| Compound | Space group | System | Method | Remark | Result |
|---|---|---|---|---|---|
| (100)-oriented LaCu2P2 surface | I4/mmm | 3.9 Å thin film | r2SCAN+SOC | doubtful | WF 3.71 eV |
| (010)-oriented TiMoAl2 surface | Imm2 | 6.3 Å thin film | DFT-HSE06 | doubtful: the average over energy may be far from the value at the Fermi level itself, and can even change the other way | electronic density of states near the Fermi level (within about 0.2 eV) 0.501 states/eV per atom |
| Cd3Zn3Se5Te | Cm | point defect Te_Se[0] (site 2 of 5), 36-atom host supercell | DFT-HSE06 | - | calculated widest DOS gap near the Fermi level E_F 1.682 eV; calculated occupied-unoccupied gap 1.682 eV |
| (001)-oriented PuPt surface | Cmcm | 4.2 Å thin film | DFT (LDA) | doubtful: differences from other cells or methods may come from unequal k-meshes, smearings or other settings | largest single-site spin moment (m_max) 4.826 μ_B |
| 2H-niobium(IV) telluride | - | - | r2SCAN+D3(BJ) | - | electronic density of states near the Fermi level (within about 0.2 eV) 0.900 states/eV per atom |
| Nb2Ru | P-3m1 | (10-10) surface, 3.9 Å film | DFT-PBEsol | - | specific surface energy 2.81 J m-2 |
| fluorite-type PtSn2 | - | Re substituting for Sn, 1 in 16 | DFT (LDA) | - | electronic density of states near the Fermi level (within about 0.4 eV) 0.470 states/eV per atom; net spin magnetic moment per cell 0.002 μ_B; largest single-site spin moment (m_max) 0.000 μ_B |
| (010)-oriented BaCaSi surface | Pnma | 10.0 Å thin film | r2SCAN+D3(BJ)-ATM | - | conduction band minimum below the vacuum level 2.11 eV |